Ba2CdO2S2Zn(11-20) surface [P3m1], 4.1 Å film | DFT (r2SCAN) | IP: 4.5 eV
CaCoF4(101) surface [I4_1/a], 9.4 Å film | DFT-PBEsol | IP: 4.0 eV
CdI2, sheet | HSE12 | IP: 7.2 eV
Rb2Na3Br5 [C2/m], (010) surface, 4.5 Å film | BEEF-vdW | IP: 6.1 eV
RbNiBr3 [P63/mmc], (11-20) surface, 10.9 Å film | DFT-PBEsol (remark: not the ground state) | IP: 5.1 eV
F6RuTl(11-20) surface [R-3m], 7.7 Å film | DFT-PBEsol | IP: 7.7 eV
BK3P2(110) surface [C2/c], 18.5 Å film | r²SCAN+D3(BJ) | IP: 3.0 eV
Ga3S2Se, 2D form | TASK (remark: doubtful) | IP: 6.2 eV
RuSeTe [P213], (001) surface, 6.2 Å film | LAK | IP: 5.0 eV
Si2Se [Cmcm], sheet, 1 layer | mTASK | IP: 5.0 eV
ordered Rb0.5Li0.5Cl(100) surface [P4/nmm], 9.4 Å film | DFT (r2SCAN) | IP: 6.8 eV
HgS(100) surface [Pmn2_1], 9.6 Å film | DFT (LDA) | IP: 5.7 eV; vs observed: HgS (phase not stated): ionisation energy = 5.9 eV (photoelectric threshold)